DFT results

TlCrVCl6 (space group P-31c, No. 163) | DFT-HSE06 | sizes of the largest moments within atomic spheres (Cr) 2.81 μB | sizes of the largest moments within atomic spheres (V) 2.48 μB